DFT results

an O vacancy with 2 Al in place of 2 Hf beside it near the interface of amorphous HfO2 on amorphous InGa3Zn2O8, 0.2 Å into the amorphous HfO2 from interface 1 by HISS (remark: one site in one model; shallow levels aren't counted; a nearby site is lower; a lower state of another sort isn't counted) → Fermi-level-independent charge state in the band gap of amorphous InGa3Zn2O8 0.00 e
near-interfacial H_i defect in an a-Al2O3/a-InGa3Zn2O8 stack, 2.6 Å deep in the amorphous Al2O3 measured from interface #1, number of bonds: 1 to O for charge +1 e, 1 to Al for charge -1 e by hybrid DFT (HSE06) (remark: one site in one model; shallow levels aren't counted) → Fermi-level-independent charge state in the band gap of amorphous InGa3Zn2O8 1 e